First-principles data

Crystal & Space group & Case & Method & Mean distance to the nearest neighbour [Å] & Mean distance from the V site to its 6 nearest neighbours [Å] \\
\hline
VS & I41md & on the lattice of NbS & r²SCAN & 2.519 & 2.524 \\